interstitial N near the interface of SiO2 on Si3N4, 3.1 Å into the amorphous Si3N4 from interface 1, bonded to 1 N + 2 Si at charge +1, bonded to 3 Si at charge -3 / TASK (remark: one site in one model; the same calculation in HSE06 missed its lab check) / transition level above valence band of amorphous Si3N4 (0/-1): 1.05 eV / transition level above valence band of amorphous Si3N4 (-1/-3): 2.57 eV